With PBEsol with spin–orbit coupling, we obtain for Au3Sc (space group #59) a resistivity ρa at T = 300 K of 14 μΩ-cm, a resistivity ρb at T = 300 K of 19 μΩ-cm and a ρc(300 K) of 24 μΩ-cm.
Calculations on Ba2MgSeO6 (space group Fm-3m) (at 600 K) with r2SCAN yield a median free path of the heat carriers of 26 nm, a v_median of heat-carrying phonons of 3.5 km/s and a κ-weighted median phonon relaxation time of 6.2 ps.
With r2SCAN, we obtain for LaYZn2As2O2 (space group P4mm) a maximum Pockels coefficient r_max of 1.70 pm/V, a max. electro-optic FOM (n³r) of 33.2 pm/V and a max. EO figure of merit n³r/εr (εr parallel to the field) of 1.74 pm/V.
With r2SCAN with spin–orbit coupling, we obtain for n-type conduction in Mg5TeSe4 (space group #119) a Seebeck coefficient at 600 K and a carrier concentration of 1e+18 cm⁻³ of -396 μV/K, a Seebeck coefficient at 600 K and a carrier concentration of 1e+19 cm⁻³ of -206 μV/K and a Seebeck coefficient at 600 K and a carrier concentration of 1e+20 cm⁻³ of -66 μV/K.
Calculations on half-Heusler NiHoSb with r2SCAN yield a static relative permittivity of 19.7.
With r2SCAN+U+rVV10, we obtain for manganese(II) fluorosulfate (space group #147) a constant-volume specific heat capacity at 298 K of 0.714 J/g·K.
With r2SCAN, we obtain for Ti3Se4 (space group #12) (remark: has imaginary modes) a lowest phonon frequency ω_min (imaginary shown as negative) of -109 cm⁻¹ and an upper limit of the phonon spectrum of 313 cm⁻¹.
Calculations on hole carriers in hilgardite-1A (Ca2B5O9Cl·H2O) (space group #1) with r2SCAN with spin–orbit coupling yield a Seebeck coefficient at 600 K and a carrier concentration of 1e+18 cm⁻³ of 777 μV/K, a Seebeck coefficient at 600 K and a carrier concentration of 1e+19 cm⁻³ of 578 μV/K, a Seebeck coefficient at 600 K and a carrier concentration of 1e+20 cm⁻³ of 379 μV/K and a Seebeck coefficient at 600 K and a carrier concentration of 1e+21 cm⁻³ of 177 μV/K.